Simulation summary

mBEEF predicts that As2Cs4Mg (R-3m) has a harmonic mean of the directional hole effective masses of 1.830 mₑ.
In experiments on unstrained FeSi (cubic, P213), the density is 6.09 g/cm³. r²SCAN gives CsCl-type FeSi (-1.5% uniaxial deformation along [001]) a density ρ of 6.934 g cm⁻³, an average nearest-neighbour interatomic distance of 2.355 Å, a minimum first-shell distance around Si of 2.355 Å, a largest Si–ligand distance in the first coordination shell of 2.355 Å and a mean ε_trans of 0.339 %.